We ran r²SCAN+rVV10 on the (11-24) surface of GaSe (P-6m2) and found that its surface formation energy is 0.79 J/m².
We ran r²SCAN+U on MgNiO2 (magnesium nickel oxide) (R-3m) (temperature: 300) (remark: without scattering by spins) and found that its maximum directional κL at 300 K from the r2SCAN+U phonon Boltzmann transport equation is 26.85 W/(m·K), its average κL at 300 K without isotope scattering (r2SCAN+U, phonon BTE) is 26.71 W/(m·K), its lattice thermal conductivity along the a axis at 300 K from the Boltzmann transport equation with r2SCAN+U is 26.85 W/(m·K), its lattice contribution to the thermal conductivity along b at 300 K (Peierls–Boltzmann equation, r2SCAN with a Hubbard U correction) is 26.85 W/(m·K) and its c-axis lattice thermal conductivity at 300 K from the Boltzmann transport equation with r2SCAN+U is 21.84 W/(m·K).
We ran DFT-r2SCAN on BiGaSb2O8 (C2/c) and found that its theoretical E_gap is 2.66 eV.
When La3Mg2Nb3O14 (lanthanum magnesium niobium oxide) (P1) is calculated with DFT-HSE06, the theoretical E_gap is 4.66 eV.